{"compound": "BiZr8", "space_group": "I4/mmm", "method": "r2SCAN", "nearest neighbours (Zr–Zr) [Å]": 3.12, "nearest neighbours (Zr–Bi) [Å]": 3.20}
{"compound": "VMg3Br8", "space_group": "R-3m", "method": "r²SCAN+U+rVV10 shifted to the HSE06 gap", "refractive index at 589 nm (across c)": 1.88, "refractive index at 589 nm (along c)": 1.85}
{"compound": "UCrInO6", "space_group": "P-31c", "method": "r²SCAN+U shifted to the HSE06 gap", "refractive index at 589 nm (across c)": 2.37, "refractive index at 589 nm (along c)": 2.36}
{"compound": "Ga9Pt2Yb3", "space_group": "Immm", "method": "r2SCAN", "permittivity at 633 nm (ε1)": 0.16, "permittivity at 633 nm (ε2)": 28}